Mg3CdS4 (P-43m), interstitial H | the study of a defect in DD-RSH-CAM (with r²SCAN's lattice and size correction) | defect's acceptor level by DD-RSH-CAM, above the valence-band top: 3.16 eV | defect's deepest level by DD-RSH-CAM, from the nearer band edge: 1.56 eV | interstitial hydrogen's donor level below the conduction-band bottom, by DD-RSH-CAM: 1.56 eV | formation energy of interstitial H⁺ at the valence-band top, from H2 gas, by DD-RSH-CAM: -0.97 eV
SrGeO3 (I41/a) | r2SCAN | net moment: 0.00 μB/atom